formula; space group; theory; volume per atom [A^3/atom]
CdHgTe4Zn2; #8; B3LYP; 33.8
Al4P3Sb; #25; GFN1-xTB (tight binding); 22.1